First-principles data

Formula	Symmetry	Case	Functional	Remark	Surface energy [J/m2]
Ba₂LaO₃(010) surface	Immm	10.6 Å thick	rev-vdW-DF2	doubtful: it includes the strain energy of another functional's geometry	0.5
FePd2Ni5	I4/mmm	(100) surface, 3.6 Å film	MACE-MPA-0 (machine-learned potential)	-	1.8
tetra-auricupride (AuCu)	-	(101)-oriented surface, 6.6 Å thick	SevenNet-0 (machine-learned potential)	-	1.0
WN2	P6422	(11-20) surface, 9.7 Å film	HISS+SOC	doubtful: it includes the strain energy of another functional's geometry	3.0
Fe₃CoNi(112̄0) surface	R3m	7.4 Å thick	EAM (force field)	not the ground state	1.9
BaAlSnH(112̄0) surface	P3m1	9.1 Å thick	HSE06	-	0.8
Cs₂N₃Br(100) surface	P4/mbm	12.5 Å thick	r2SCAN	-	0.2
Sc₅Ru₄Au(110) surface	P4/mmm	9.1 Å thick	PET-OMat-S (machine-learned potential)	-	1.6
Y₅Te(110) surface	P4/mmm	13.4 Å thick	PBEsol	-	0.9
TaNb₂W₈(100) surface	C2/m	7.8 Å thick	HSE06	doubtful: it includes the strain energy of another functional's geometry	3.7
LiSrBi	P4/nmm	(100) surface, 9.6 Å film	PET-OMAD-S (machine-learned potential)	-	0.7
BaNi₂Si(101̄0) surface	P6₃/mmc	13.9 Å thick	r2SCAN+rVV10	-	1.5
Ba₂CoN₂(001) surface	I4/mmm	6.3 Å thick	r2SCAN	doubtful	0.6
V₄AuCuC₂(112̄0) surface	P6̄m2	7.2 Å thick	PET-OMAD-S (machine-learned potential)	-	2.7
Ti₂Cu₃Al(100) surface	Cmmm	6.2 Å thick	EAM (force field)	-	1.4
ScTiN(100) surface	Pnma	5.3 Å thick	r2SCAN	doubtful: the cells may differ in a second way, such as a distortion that only some of them made, so their differences needn't come from the stated change	1.7